First-principles data

Crystal, System, Theory, Remark, "Infrared intensity gained (per cell, as that of one line of the same height) [km/mol]"
hydroxylated (101) face of α-cristobalite SiO₂ with 4.9 OH nm⁻² present as single silanols, "gain peak (mostly the umbrella of CH3 bonded to C) in the infrared difference spectrum (after less before, reacting groups only, field normal to the surface, 20 cm-1 line width) of the step O-MoCl4* + BEt3 → O-MoEtCl3* + BEt2Cl (earlier: MoCl5 binds at O-H and loses Cl as HCl), 1.6 nm² cell", r²SCAN+rVV10, not checked against measurements; the product may have lower forms, 9.0